First-principles data

When Ti2CS MAX phase is calculated with DFT-r2SCAN, the net moment is 0.00 μB per atom.
When Heusler AlNbRu2 is calculated with DFT-r2SCAN, the mean absorption of a small sphere in water from 400 to 700 nm is 4.5 μm² per μm³.
When RbY(TeO3)2 [Pnma] is calculated with r²SCAN, of the electrons alone, at long wavelengths, the refractive index is 1.822 and the birefringence is 0.086.
We ran DFT-r2SCAN on Rb2SbSiF9 [R3m] and found that its volume is 15.4 Å³ per atom.
We ran the Wannier-Mott model (on r²SCAN's masses and permittivity) on TlBa2NbO6 (thallium barium niobium oxide) [Fm-3m] (remark: by the Wannier-Mott model) and found that its calculated binding energy of the exciton that the optical gap counts is 0.15 eV.
We ran r²SCAN+rVV10 on LiTlBeCl6 (lithium thallium beryllium chloride) [P1] and found that its calculated band gap is 2.32 eV.
We ran r²SCAN+rVV10 on SiNBr [Pca21] and found that its net moment is 0.00 μB per atom.
We ran G0W0 from r²SCAN (with r²SCAN's spin-orbit coupling added) on bastnäsite-(Y) (yttrium fluoride carbonate) and found that its calculated least direct gap by G0W0 with spin-orbit coupling is 8.13 eV and its calculated excess of the least direct gap over the band gap by G0W0 with spin-orbit coupling is 0.02 eV.